Computed values

## h-boron nitride (P63/mmc), interstitial Li (Li_i)
hybrid DFT (HSE06) results
remark: a lower state may be missing; this method missed its lab check on levels
luminescence band width at 300 K for capture of a hole by the defect with charge 0: 0.74 eV